Relaxed structures from a DFT study of O2 adsorbed on GaAs(100)-(2×2), ending in As dimers with one H each

They can include metastable forms and reference structures, such as a clean host or a free molecule. Learned potentials proposed many of the starting structures, and made any amorphous part.

A slab (As40Ga32H8O2), relaxed in r2SCAN+rVV10 with the first 36 atoms held:
82
Lattice="11.2952 0 0 0 11.2952 0 0 0 31" pbc="T T F"
H 3.93 3.989 5
H 10.189 4.482 5
H 9.578 9.637 5
H 4.541 10.13 5
As 6.582 0.918 6.049
As 1.889 1.906 6.049
As 0.935 6.565 6.049
As 7.537 7.554 6.049
As 3.645 3.647 6.444
As 10.473 4.824 6.444
As 9.293 9.295 6.444
As 4.826 10.472 6.444
Ga 2.819 0.202 7.573
Ga 5.653 2.621 7.573
Ga 0.199 2.83 7.589
Ga 2.625 5.642 7.589
Ga 8.466 5.85 7.573
Ga 0.005 8.269 7.573
Ga 5.846 8.477 7.589
Ga 8.273 11.289 7.589
As 9.883 1.412 8.899
As 7.059 4.236 8.864
As 4.236 7.059 8.899
As 1.412 9.883 8.864
As 4.236 1.412 9.125
As 9.883 7.059 9.125
As 1.412 4.236 9.158
As 7.059 9.883 9.158
Ga 0 0 10.434
Ga 5.648 0 10.434
Ga 2.824 2.824 10.434
Ga 8.471 2.824 10.434
Ga 0 5.648 10.434
Ga 5.648 5.648 10.434
Ga 2.824 8.471 10.434
Ga 8.471 8.471 10.434
As 1.453 1.363 11.846
As 4.287 4.193 11.847
As 9.83 4.279 11.843
As 7.1 7.01 11.848
As 1.371 7.11 11.848
As 9.934 9.841 11.841
As 4.183 9.928 11.842
As 7.018 1.462 11.854
Ga 8.493 0.003 13.118
Ga 11.276 2.818 13.111
Ga 2.838 5.657 13.115
Ga 5.627 8.466 13.111
Ga 2.833 0.002 13.398
Ga 5.654 2.845 13.414
Ga 8.443 5.61 13.399
Ga 0.007 8.491 13.392
As 1.437 4.207 14.441
As 7.061 9.876 14.443
As 9.889 1.41 14.481
As 4.264 7.033 14.479
As 4.228 1.429 14.887
As 7.043 4.243 14.925
As 9.857 7.07 14.851
As 1.399 9.914 14.888
Ga 0.084 5.49 15.991
Ga 2.98 8.395 16.016
Ga 11.27 0.265 16.125
Ga 8.481 2.573 16.084
Ga 8.211 8.497 16.09
Ga 5.901 11.288 16.052
Ga 2.681 2.973 16.151
Ga 5.502 5.791 16.181
As 2.051 6.419 17.189
As 9.289 10.469 17.224
As 10.457 3.596 17.253
As 4.893 9.313 17.251
As 7.547 0.909 17.628
As 0.96 1.929 17.633
As 3.761 4.698 17.576
As 6.567 7.521 17.63
H 10.166 4.037 18.664
H 4.483 9.629 18.669
H 9.599 10.128 18.663
O 1.631 6.976 18.876
O 1.02 5.856 19.578
H 1.806 5.436 19.963
